Calculated properties

PBE run on Pd2CeAs2 (P4/nmm) finished: volume = 20 Å³ per atom
r2SCAN+rVV10 run on RhAuO2 (R-3m) finished: density = 10.97 g/cm³, energy above competing phases = 68 meV/atom, cohesive energy = 4.52 eV/atom